DFT results

DFT-LDA run on cubic intermetallic IrRhZnAl (space group F-43m, No. 216) finished: density of states within about 0.2 eV of the Fermi level = 0.246 states/eV per atom, mean Fermi velocity = 9.246 10⁵ m/s, shear modulus (Hill average) = 116.0 GPa, Young's modulus (Hill average) = 298.7 GPa, elastic constant C11 = 363.0 GPa, elastic constant C12 = 169.4 GPa
HISS run on orthorhombic intermetallic TiWPtAl3 (space group Amm2, No. 38), -3% strain along the [010] axis, no transverse cell relaxation finished: density of states within about 0.2 eV of the Fermi level = 0.185 states/eV per atom, energy relative to the unstrained cell = 11.51 meV/atom, uniaxial stress, positive in tension = -8.752 GPa
HSE06 hybrid DFT run on orthorhombic Ti2AgB2 (titanium silver boride) (space group Cmmm, No. 65) finished: density of states within about 0.2 eV of the Fermi level = 0.317 states/eV per atom
r2SCAN meta-GGA run on LaScP2 (space group R-3m) finished: density of states within about 0.2 eV of the Fermi level = 0.088 states/eV per atom